compound; space group; theory; result
rhombohedral PdHgBi2O6; R3; r2SCAN; "Bader volume averaged over Bi sites 18.5 Å³; Bader volume averaged over Hg sites 17.9 Å³; Bader volume averaged over Pd sites 11.5 Å³; Bader volume averaged over O sites 12.5 Å³"
tetragonal CuPt2Mn; P4/mmm; r2SCAN; "ε2 at 0.5 eV excluding the intraband (Drude) term 54; ε2 at 0.75 eV excluding the intraband (Drude) term 40; ε2 at 1 eV excluding the intraband (Drude) term 37; ε2 at 1.25 eV excluding the intraband (Drude) term 30; ε2 at 1.5 eV excluding the intraband (Drude) term 25; ε2 at 2 eV excluding the intraband (Drude) term 22"
tetragonal Pd4CaBa2Ge3; P-4m2; r2SCAN; "abs. cross section per particle volume (small sphere in water, 400–700 nm) 23 μm²/μm³; abs. cross section per particle volume (small sphere in water, 700–1350 nm) 8.7 μm²/μm³"
Li6FeBr6Cl2; I4/mmm; r2SCAN+U; "principal EFG component Vzz at the Fe site 20.3 ×10²¹ V/m²; η of the EFG at Fe 0.04; principal EFG component Vzz at the Cl site -0.117 ×10²¹ V/m²; η of the EFG at Cl 0.17; absolute value of eQV_zz/h at the chlorine nucleus 0.231 MHz; highest Cl NQR frequency 0.116 MHz"
monoclinic FePbCa2Cl8; P2/m; r2SCAN+U+rVV10; "Bader volume averaged over Ca sites 13.2 Å³; Bader volume averaged over Pb sites 24.2 Å³; Bader volume averaged over Fe sites 11.2 Å³; Bader volume averaged over Cl sites 31.9 Å³"
trigonal AlGeO3; P-31m; r2SCAN; "in-plane (ab) electron effective mass 0.51 m₀; c-axis electron effective mass 0.36 m₀"
hexagonal Pb3NiLa5; P6_3/mcm; r2SCAN; "number of electrons in occupied 5d states per La atom 2.0; normalized first moment of the occupied La 5d projected density of states about EF -1.69 eV; number of electrons in occupied 4f states per La atom 0.1; normalized first moment of the occupied La 4f projected density of states about EF -1.27 eV; number of electrons in occupied 3d states per Ni atom 8.9; normalized first moment of the occupied Ni 3d projected density of states about EF -2.00 eV"
rhombohedral silver chromium diselenide; R3m; r2SCAN; "effective hole mass parallel to the ab plane 0.91 m₀; hole eff. mass (c direction) 1.2 m₀"
monoclinic BeLi4H6; Cc; r2SCAN shifted to the HSE06 gap; "direct absorption edge (α = 1 μm⁻¹) 5.96 eV; calculated excess of the optical onset over the energy gap 0.29 eV; direct absorption edge (α = 10 μm⁻¹) 6.13 eV; absorption coefficient at 589 nm from direct transitions 0.00 per μm; ideal solar cell efficiency for a 0.5 μm thick absorber with direct absorption only 0.0 %"
orthorhombic GaMg2Ca3; Cmmm; r2SCAN; "single-crystal elastic constant C11 58.9 GPa; single-crystal elastic constant C12 8.0 GPa; single-crystal elastic constant C13 27.1 GPa; single-crystal elastic constant C22 61.8 GPa; single-crystal elastic constant C23 23.9 GPa; single-crystal elastic constant C33 37.6 GPa"
orthorhombic CuPt2Pd5; Immm; r2SCAN; N(EF) 1.54 per eV per atom
tetragonal Pt2FeCr; I-4m2; r2SCAN; "Cr-3d N(EF) per eV per Cr atom 0.82; Fe-3d N(EF) per eV per Fe atom 0.54; Pt-5d N(EF) per eV per Pt atom 0.44"
monoclinic WSn3O6; C2/c; HSE06; calculated VBM–CBM gap 2.66 eV
monoclinic Zn7Ag5; C2/m; r2SCAN; "minimum Ag–Zn interatomic distance 2.69 angstrom; dNN(Zn–Zn) 2.72 angstrom"
Ba5GaSi2; I4/mcm; r2SCAN; "⟨q_Bader⟩(Ba) 1.03 e; ⟨q_Bader⟩(Ga) -1.91 e; ⟨q_Bader⟩(Si) -1.61 e"
FeSi4P4; P1; r2SCAN; "single-crystal elastic constant C24 31.6 GPa; single-crystal elastic constant C25 -13.1 GPa; single-crystal elastic constant C26 -7.3 GPa; single-crystal elastic constant C34 -14.2 GPa; single-crystal elastic constant C35 12.1 GPa; single-crystal elastic constant C36 3.1 GPa"